* WMo (Fd-3m): AM05 formation energy from the elements -0.01 eV/atom
* GaAl5P5As (Cm, No. 8): rVV10 formation energy from the elements -0.61 eV/atom
* HfTaNbSi6 (P2, No. 3): DFT (PBEsol) formation energy from the elements -0.62 eV/atom
* LaNbSe4 (C2/c, No. 15): DFT (r2SCAN) formation energy from the elements -1.39 eV/atom
* Cu4Zn2SiGeS8 (Pm): SevenNet-l3i5 (machine-learned potential) formation energy from the elements -0.51 eV/atom
* ZnHOF (R3m), started as Cm: DFT (LDA) (remark: doubtful: it includes the strain energy of another functional's geometry) formation energy from the elements -1.89 eV/atom
* AgPt2Cu (Pmmm, No. 47): DFT (r2SCAN) formation energy from the elements -0.02 eV/atom
* Y4CuZn (P4/mmm): DFT (r2SCAN) formation energy from the elements -0.19 eV/atom
* V2GaC (R-3m, No. 166): DFT (PBEsol) formation energy from the elements -0.53 eV/atom
* CaPtGa (P63/mmc, No. 194): SevenNet-l3i5 (machine-learned potential) formation energy from the elements -0.87 eV/atom
* Ag4Sn (C2/m, No. 12): DFT (LDA) (remark: doubtful: it includes the strain energy of another functional's geometry) formation energy from the elements 0.00 eV/atom
* Na3TaSe3S (Cm, No. 8): SevenNet-0 (machine-learned potential) formation energy from the elements -1.00 eV/atom
* LuMo2Si2 (I4/mmm, No. 139): hybrid DFT (HSE06) formation energy from the elements -0.49 eV/atom
* CuGaSiO4 (Imma): MACE-MPA-0 (machine-learned potential) formation energy from the elements -1.78 eV/atom
* tetragonal InTe (I4/mcm, No. 140): DFT (PBEsol) formation energy from the elements -0.25 eV/atom [observed: formation enthalpy = -17.2 kcal/mol (298 K)]
* TiTaAl (P63/mmc, No. 194): MS2 formation energy from the elements -0.30 eV/atom